## ordered AgBr$_{0.75}$I$_{0.25}$ [Pm$\bar{3}$m]
SG4 results
ω$_{max}$(Γ) of the simulation cell: 130.9 cm-1

## ordered CdS$_{0.25}$Se$_{0.75}$ [Pm], -1.6% biaxial strain in the (001) plane
Stillinger-Weber (force field) results
lowest Γ-point phonon frequency excluding acoustic modes (imaginary reported as negative): 76.55 cm-1

## CaBaPF [P4/nmm]
DFT (PBEsol) results
remark: doubtful
hole effective mass m$_h$* harmonically averaged over directions: 1.459 m_0

## CdZn2STe2 [I-4m2]
DFT (PBEsol) results
remark: doubtful
mean electronic dielectric constant ε$_∞$: 8.456
directionally averaged long-wavelength refractive index: 2.908